[rev-vdW-DF2] Nb4SiCN2 [Pmm2]: calculated energy band gap = 0.00 eV